Relaxed structures from a DFT study of the reaction Si3H8* + F* → SiH3SiH2SiH2* + HF* on Si-terminated TaSi2(10-12) precovered with 15.7 F per nm²

They can include metastable forms and reference structures, such as a clean host or a free molecule. Learned potentials proposed many of the starting structures, and made any amorphous part.

A slab (F24Si60Ta27), relaxed in rev-vdW-DF2 with the first 45 atoms held:
111
Lattice="14.3049 0 0 -4.6427 10.6756 0 0 0 30" pbc="T T F"
Si 10.787 1.638 6
Si 6.519 2.264 6.038
Si -0.298 5.197 6
Si 9.74 5.822 6.038
Si 2.923 8.755 6
Si -1.344 9.381 6.038
Si 13.721 0.529 6.488
Si 2.636 4.087 6.488
Si 5.857 7.646 6.488
Ta 8.317 0.564 6.88
Si 4.068 1.101 6.86
Ta 11.538 4.123 6.88
Si 7.289 4.66 6.86
Ta 0.454 7.681 6.88
Si 10.509 8.218 6.86
Ta 0.257 3.004 7.31
Ta 3.478 6.563 7.31
Ta 6.698 10.121 7.31
Ta 1.67 0.107 7.74
Ta 4.891 3.665 7.74
Ta 8.112 7.224 7.74
Si 9.069 3.049 7.759
Si -2.015 6.607 7.759
Si 1.205 10.166 7.759
Si 12.182 1.921 8.132
Si 1.098 5.48 8.132
Si 4.319 9.038 8.132
Si 6.761 2.045 8.581
Si 2.493 2.671 8.62
Si 9.981 5.604 8.581
Si 5.714 6.229 8.62
Si -1.103 9.162 8.581
Si 8.935 9.788 8.62
Si 9.695 0.936 9.069
Si -1.389 4.494 9.069
Si 1.831 8.053 9.069
Si 0.042 1.508 9.442
Si 3.263 5.067 9.442
Si 6.483 8.625 9.442
Ta 4.291 0.971 9.461
Ta 7.512 4.53 9.461
Ta 10.733 8.088 9.461
Ta 10.536 3.411 9.891
Ta -0.548 6.97 9.891
Ta 2.672 10.528 9.891
Ta 11.921 0.496 10.271
Si 5.051 3.443 10.319
Ta 0.85 4.093 10.328
Si 8.259 7.005 10.304
Ta 4.074 7.64 10.284
Si -2.801 10.544 10.391
Si 8.146 2.315 10.733
Si 11.389 5.904 10.705
Si 0.292 9.437 10.774
Si 5.957 6.088 11.198
Si 1.68 6.602 11.212
Si 9.198 9.591 11.159
Si 2.66 2.482 11.288
Si 12.828 3.134 11.312
Si 4.935 10.229 11.267
Si 8.867 4.954 11.619
Si -2.149 8.434 11.638
Si 5.635 1.382 11.719
Ta 3.581 5.005 11.943
Ta 0.279 1.334 12.022
Ta 6.817 8.534 11.962
Si -0.914 5.529 12.071
Si 2.478 9.013 12.094
Si 10.256 1.975 12.18
Ta 6.593 3.863 12.383
Ta 9.768 7.34 12.388
Ta 3.367 0.205 12.49
Ta 11.058 4.477 12.803
Ta 7.899 0.86 12.869
Si 12.285 0.911 12.942
Ta 0.027 7.871 12.884
Si 4.559 8.095 13.013
Si 7.334 6.255 13.23
Si 4.274 2.972 13.251
F 4.078 6.558 13.616
F 7.21 10.045 13.624
Si 1.992 4.87 14
F 9.826 8.77 14.02
Si -4.106 10.476 14.02
Si 0.814 2.805 14.121
F 11.021 6.404 14.082
F 3.552 1.808 14.24
Si 8.267 3.041 14.247
F 1.126 6.339 14.244
F 5.449 3.322 14.426
F -2.484 10.217 14.37
F 9.57 4.13 14.487
Si 0.323 10.266 14.546
F 6.277 0.625 14.556
F 12.036 1.589 14.829
Si -1.704 7.142 14.766
F 4.453 8.661 14.779
F 1.111 8.816 14.785
Si 12.052 3.3 14.928
Si 4.245 10.444 15.079
F -0.6 3.338 15.301
F 2.742 4.923 15.437
F 14.216 0.011 15.475
F 1.476 2.184 15.467
F -1.348 5.823 15.63
F 7.819 3.047 15.793
F 5.656 10.657 15.793
F -2.465 8.035 15.853
F -0.274 10.512 15.998
F 3.244 10.245 16.313
F 11.443 3.446 16.39
